First-principles data

* Rb2KTlI4 in P2/m: r2SCAN+rVV10 energy above the convex hull 9 meV atom⁻¹, atomization energy per atom 2.79 eV/atom, density 4.20 g/cc, formation energy per atom including spin-orbit coupling -1.418 eV/atom
* Ga3Sn in Cmcm: r²SCAN NN Ga–Ga separation 2.67 Å, Ga–Sn nearest-neighbor distance 2.96 Å